Computed values

According to r2SCAN, Hf$_9$InAl$_2$ (space group No. 123) has a worst-axis ρ$_{0λ}$ of 16.8 ×10⁻¹⁶ Ω m². According to r2SCAN, Ba$_2$Mg$_4$AgSn$_3$ (space group No. 115) has a Drude plasma frequency of 2.87 eV, a root-mean-square Fermi velocity of 4.59 ×10⁵ m/s, an interconnect figure of merit ρλ of 37.5 ×10⁻¹⁶ Ω m², a minimum plasma frequency of 1.81 eV, a Drude plasma energy (maximum over directions) of 3.27 eV and a ρ × λ (best axis) of 29.7 ×10⁻¹⁶ Ω m². At the r2SCAN+rVV10 level, Bi$_6$SnSe$_{10}$ (space group No. 166) shows an average QTAIM atomic volume of Bi of 24.3 Å^3, an average QTAIM atomic volume of Sn of 23.0 Å^3 and an average QTAIM atomic volume of Se of 32.0 Å^3. According to r2SCAN, SrCuZn (space group No. 12) has a shear modulus G of 15.6 GPa, a Young's modulus of 41.7 GPa, a Poisson's ratio ν of 0.33, a ρ of 5.30 g/cc, a bulk modulus under hydrostatic loading of 40.5 GPa and an elastic anisotropy index Aᵁ of 1.2.